First-principles data

r²SCAN+rVV10 with HSE06 band edges run on 2D heterostructure PtSeTe/ZrSSe (remark: unreliable, as it has next to no gap; this method failed a lab check: barrier for holes) finished: barrier height for holes going from the bottom layer to the top layer = -1.209 eV
r²SCAN+rVV10 with HSE06 band edges run on P-3m1 Ge2Sb2Te5(0001) on P63mc ZnS(0001)A [4H polytype] finished: barrier height for holes going from the film to the substrate = 2.07 eV, barrier height for electrons going from the substrate to the film = -1.04 eV